First-principles data

β-lithium aluminide by RPBE (remark: not checked against measurements) => squared free-carrier (Drude) plasma energy 8.97 eV²
wurtzite zinc monoxide (space group P63mc), zinc-site phosphorus, charge +3, atom: Zn with 4 O at 1.92 to 2.26 Å, 3.3 Å from the defect by r²SCAN => ground-state Bader charge of Zn 1.28 e, change in Zn Bader charge relative to the perfect crystal 0.01 e
the gas-phase reaction CH3CH(CH3)CH3 → CH3CHCH3 + CH3 by a collision-limit estimate on ωB97M-V//PBE0-D3(BJ) with Lindemann falloff (remark: not checked against measurements) => decadic logarithm of the maximum rate coefficient in s⁻¹ at 300 °C in 100 Pa of N2 -13.6
A-type lanthanum sesquioxide, oxygen divacancy, charge +1, spin 1/2, on the O site with 6 La at a mean 2.73 Å and the O site with 4 La at a mean 2.39 Å, about Cs symmetry, nucleus: La with 6 O at 2.35 to 2.71 Å, with the most spin by r2SCAN on HSE06 geometries => Voronoi spin population of the atom 0.166 electrons
baddeleyite-type hafnium(IV) oxide, oxygen interstitial, N↑ − N↓ equivalent to 1 μB at q = +1 and 0 μB at q = 0 by DD-r2SCAN + one-dimensional multiphonon theory with HSE06 coupling (remark: one vibration describes it poorly; the host also self-traps holes; from an extrapolated curve; near or past the s-wave limit, so it only shows fast capture; such values missed their lab check badly, and real capture can be far faster) => hole-capture cross section of the 0 charge state at 300 K, direct multiphonon process 2.2e-14 cm²
Hf0.75Zr0.25O2 in the tetragonal P42/nmc structure with Al replacing 12.5% of the cations, charge-balanced by vacancies on 3.12% of the O sites, fully relaxed, single Hf21Zr7Al4O62 SQS by HSE06 (remark: not checked against measurements; the tetragonal cell is distorted, and is tetragonal only on average) => smallest pseudocubic lattice constant 5.049 Å, intermediate axis length of the pseudocubic unit cell 5.052 Å, largest of the three pseudocubic cell lengths 5.198 Å
CdI2-type vanadium(II) iodide by r2SCAN+rVV10//rev-vdW-DF2 (remark: open d shells are described poorly without a U; only collinear orders in a small cell were searched) => net magnetisation per formula unit 3 Bohr magnetons, maximum atomic magnetic moment μ_max 2.80 Bohr magnetons
gas-phase dissociative electron attachment e⁻ + ZnMe(OSiMe3) → ZnMe + OSiMe3⁻ by B2GP-PLYP-D3(BJ)//ωB97X-D3(BJ) (remark: not checked against measurements) => thermochemical threshold at 0 K 1.74 eV